Q: What does r2SCAN+D3(BJ)-ATM give for neutral cadmium on the mercury site (next to 4 S) in Cd<sub>5</sub>Hg<sub>2</sub>S<sub>6</sub>Se in Imm2 (supercell size: 28 atoms, reference: pure elements) (remark: doubtful: it includes the strain energy of another functional's geometry)?
A: The ΔE<sub>f</sub> is -1.16 eV.

Q: What does HSE give for a neutral aluminum vacancy defect (site 1 of 2) in V<sub>12</sub>Al<sub>3</sub>Sn in Pmmm (supercell size: 32 atoms, reference: pure elements) (remark: doubtful: it includes the strain energy of another functional's geometry)?
A: The ΔE<sub>f</sub> is 3.67 eV.

Task: estimate the GGA-PBEsol result for the neutral silicon self-interstitial in PdSi<sub>2</sub>P<sub>3</sub> in Imm2 (supercell size: 30 atoms, reference: pure elements).
Answer: ΔE<sub>f</sub> 2.10 eV

Task: estimate the r²SCAN result for a neutral magnesium vacancy defect in Mg<sub>3</sub>Y<sub>3</sub>Au<sub>2</sub>Al in P-62m (supercell size: 27 atoms, reference: pure elements) (remark: doubtful).
Answer: ΔE<sub>f</sub> 0.48 eV